Simulation summary

trigonal BaZrAs2O8 (#147); DFT (PBEsol); calculated widest gap in the density of states around EF: 4.104 eV; calculated energy gap between occupied and unoccupied states: 4.104 eV
orthorhombic RaAg2SiSe4 (001) surface (#23), t_film = 12.5 Å; HSE06 hybrid DFT; calculated band gap: 1.92 eV